Simulation summary

| Crystal | Case | Method | Remark | Mean size of the quadrupole coupling C_Q of ¹⁷O (over all) [MHz] | Mean size of the quadrupole coupling C_Q of ¹⁷O (over the 63 bonded to 3 metals) [MHz] | Mean size of the quadrupole coupling C_Q of ¹⁷O (over the 32 bonded to 4 metals) [MHz] |
|---|---|---|---|---|---|---|
| InGaZnO₄ (amorphous, low density, 5.24 g/cm³) | 96 O atoms, pristine, quenched model 3 | HSE06 on r2SCAN geometries | such values missed their lab check; a learned potential made the glass | 4.20 | 4.91 | 2.77 |